- an O vacancy near the interface of amorphous Al2O3 on bixbyite In2O3(001), 0.1 Å into the amorphous Al2O3 from interface 1, at a site bonded to 2 Al + 2 In: r²SCAN (remark: one site in one model; shallow levels aren't counted; a nearby site is lower; a lower state of another sort isn't counted; a lower structure may be missing) stable charge state across the band gap of bixbyite In₂O₃ 2 e